Calculated properties

| Compound | Space group | Method | Result |
|---|---|---|---|
| MgInAlSe4 | I-4 | r²SCAN+rVV10 | distance to the next valence band 0.00 eV |
| C2SbTi4Zn | P-6m2 | DFT-r2SCAN | states at the Fermi level 0.47 per eV per atom |
| As4HfScY2 | P2/m | DFT-r2SCAN | resistivity times mean free path along worst axis 25.0 ×10⁻¹⁶ Ω m² |
| CrMn2Te6 | P-31m | r²SCAN+rVV10 | resistivity times mean free path along worst axis 60.2 ×10⁻¹⁶ Ω m² |
| Al4ScTa | F-43m | DFT-r2SCAN | nearest neighbours (Al–Al) 2.59 Å; nearest neighbours (Sc–Al) 3.05 Å; nearest neighbours (Ta–Al) 3.05 Å |
| MnPPt5 | P4/mmm | DFT-r2SCAN | volume 15.1 Å³ per atom |
| ErFe4Ge2 | Pnnm | DFT-r2SCAN | states at the Fermi level 0.45 per eV per atom |
| BeS3ScTl | Cmcm | DFT-r2SCAN | mean Bader charge (Tl) 0.69 e; mean Bader charge (Be) 1.67 e; mean Bader charge (Sc) 1.87 e; mean Bader charge (S) -1.41 e |
| Ba3Sr3Pd4 | Amm2 | DFT-r2SCAN | volume 32.4 Å³ per atom |
| Ga2In3Sn3 | P-1 | DFT-r2SCAN | field gradient Vzz (Ga) -5.10 ×10²¹ V/m²; field gradient's asymmetry (Ga) 0.76; quadrupole coupling size (Ga) 21.1 MHz; highest NQR line (Ga) 11.5 MHz |
| F11PaRa2 | Ibam | DFT-r2SCAN | computed least direct gap 2.60 eV; computed band gap with spin-orbit coupling 2.35 eV |
| (NH4)2Nd2(CO3)(C2O4)3·2H2O | P-1 | r²SCAN+rVV10 shifted to the HSE06 gap | refractive index at 589 nm (at 31° from a) 1.62; refractive index at 589 nm (at 31° from b) 1.63; refractive index at 589 nm (at 41° from c) 1.71 |